Simulation summary

Compound  System  Theory  Remark  Longitudinal surface stress along the 6.69 Å edge of the surface cell (negative if compressive) [N/m]  Surface stress in the in-plane direction orthogonal to the 6.69 Å edge of the surface cell (positive values tensile) [N/m]  Shear surface stress along the 6.69 Å cell edge (absolute value) [N/m]
slab model of the monoclinic HfO2 (-111) surface (P21/c, free-standing, 5 cation layers)  44 Å² surface cell with 4 O chemisorbed on each side of the slab in a peroxide configuration  r2SCAN+rVV10  not checked against measurements  -1.57  -2.29  0.15